Calculated properties

| Crystal | Space group | Case | Method | Result |
|---|---|---|---|---|
| MgCdHgS3 | Imm2 | - | hybrid DFT (HSE06) | theoretical band gap 2.04 eV |
| HgZn3Se2Te2 | P3m1 | +3% uniaxial strain along [11-20], other dimensions held | SevenNet-0+D3(BJ) (machine-learned potential) | lowest optical phonon frequency at Γ (imaginary shown as negative) 23.72 1/cm |